* β-trisilicon tetranitride, -1% axial strain in the [0001] direction: GFN1-xTB (tight binding) hole conductivity effective mass (directional harmonic mean) 1.725 m_0, elastic strain energy 1.164 meV per atom, uniaxial stress (+ tensile, − compressive) -3.303 GPa
* Sc5In3N8 (Pmm2), +0.8% uniaxial strain along [010]: PW91 (remark: doubtful) hole conductivity effective mass (directional harmonic mean) 0.428 m_0
* beta-quartz germanium oxide (P6222): DFT-r2SCAN (remark: doubtful) hole conductivity effective mass (directional harmonic mean) 3.528 m_0
* Na2LiS3 (Amm2), -2% biaxial strain in the (001) plane: DFT-PBEsol hole conductivity effective mass (directional harmonic mean) 0.867 m_0, elastic strain energy 4.183 meV per atom, average in-plane normal stress (+ tensile, − compressive) -1.599 GPa
* antifluorite K2Se (Fm-3m), -1.5% biaxial strain in the (001) plane: DFT-r2SCAN (remark: doubtful) hole conductivity effective mass (directional harmonic mean) 2.903 m_0
* lanthanum trifluoride (Pnma), +1% axial strain in the [100] direction: DFT-PBEsol (remark: doubtful: the result may have an error that comes from the set-up or the analysis) hole conductivity effective mass (directional harmonic mean) 8.391 m_0
* gallium(II) telluride, nanosheet, ε_yy = +6%, other strain components zero, y in-plane and ⊥ shortest lattice vector: WC hole conductivity effective mass (directional harmonic mean) 1.241 m_0
* CdMgO2 (R-3m): DFT-PBEsol (remark: doubtful) hole conductivity effective mass (directional harmonic mean) 1.227 m_0
* N2OSiZr (Cc): DFT-r2SCAN (remark: doubtful) hole conductivity effective mass (directional harmonic mean) 2.027 m_0
* GeO4Si (Cmmm), under an applied pressure of 6 GPa: SCAN hole conductivity effective mass (directional harmonic mean) 1.278 m_0
* N4NbO4Ta3 (Cm), (100) biaxial strain, ε = -1%: DFT-r2SCAN (remark: doubtful) hole conductivity effective mass (directional harmonic mean) 1.161 m_0
* GeLi4O10SiTi2 (P-4m2), (001) biaxial strain, ε = +1.2%: DFT-PBEsol hole conductivity effective mass (directional harmonic mean) 1.481 m_0, elastic strain energy 1.551 meV per atom, average in-plane normal stress (+ tensile, − compressive) 2.090 GPa
* sapphire (aluminium oxide), (0001) biaxial strain, ε = -2.4%: DFT (LDA) hole conductivity effective mass (directional harmonic mean) 1.192 m_0, elastic strain energy 19.11 meV per atom, average in-plane normal stress (+ tensile, − compressive) -15.40 GPa
* BiLi2O6V (R3), same cell size and shape as Li2BiNbO6: DFT-PBEsol (remark: doubtful) hole conductivity effective mass (directional harmonic mean) 1.604 m_0
* BiInGa2O6 (R3), +2.4% shear strain between [1-100] and [0001]: DFT-PBE (remark: doubtful) hole conductivity effective mass (directional harmonic mean) 2.150 m_0
* TiGeSiO6 (P2), -1% uniaxial strain along [010]: GLLB-SC (remark: doubtful) hole conductivity effective mass (directional harmonic mean) 3.098 m_0
* GaAlAs2 (P3m1), +3.6% biaxial strain in the (0001) plane, other dimensions held: revPBE+SOC hole conductivity effective mass (directional harmonic mean) 0.103 m_0
* F6Li2NbV (R3): DFT-PBEsol (remark: doubtful) hole conductivity effective mass (directional harmonic mean) 2.761 m_0
* MgO2Zn (Cm), (100) biaxial strain, ε = +2%: DFT-r2SCAN hole conductivity effective mass (directional harmonic mean) 1.179 m_0, elastic strain energy 5.655 meV per atom, average in-plane normal stress (+ tensile, − compressive) 3.654 GPa
* ZrSnSSe3 (P3m1): r²SCAN+rVV10 hole conductivity effective mass (directional harmonic mean) 1.072 m_0
* Cs3AuS (P63/mmc): DFT-r2SCAN hole conductivity effective mass (directional harmonic mean) 3.561 m_0
* MgCdHgSe3 (P3m1), -0.8% biaxial strain in the (11-20) plane: DFT-PBEsol (remark: doubtful: the gap is so narrow that the bands may be inverted) hole conductivity effective mass (directional harmonic mean) 0.094 m_0
* laffittite (AgAsHgS3): SCAN hole conductivity effective mass (directional harmonic mean) 1.158 m_0
* YNbO4 (P-1): DFT-PBE hole conductivity effective mass (directional harmonic mean) 1.889 m_0
* Ge5P6Si (Cm): DFT (LDA) (remark: doubtful: the gap is so narrow that the bands may be inverted) hole conductivity effective mass (directional harmonic mean) 0.257 m_0
* HfZrO4 (P21/m), -1% biaxial strain in the (001) plane: DFT-PBE (remark: doubtful) hole conductivity effective mass (directional harmonic mean) 1.874 m_0
* B2BaO6Zr (R-3), (0001) biaxial strain, ε = -3%: DFT-PBEsol (remark: doubtful) hole conductivity effective mass (directional harmonic mean) 2.533 m_0
* AlGaN2 (P3m1): WC hole conductivity effective mass (directional harmonic mean) 0.643 m_0
* cubic hafnium dioxide (Fm-3m), under an applied pressure of 3 GPa: DFT-r2SCAN hole conductivity effective mass (directional harmonic mean) 0.709 m_0
* Al5As6In2P (Cm), under +5.4% shear between [100] and [010]: DFT-r2SCAN hole conductivity effective mass (directional harmonic mean) 0.258 m_0, elastic strain energy 7.060 meV per atom, shearing stress 1.748 GPa
* B3N2P (Imm2), -1.6% uniaxial strain along [100]: DFT-r2SCAN (remark: doubtful) hole conductivity effective mass (directional harmonic mean) 0.338 m_0
* Al2HfO6Sr (I-42m), same cell size and shape as BaAl2HfO6: mBJ hole conductivity effective mass (directional harmonic mean) 1.245 m_0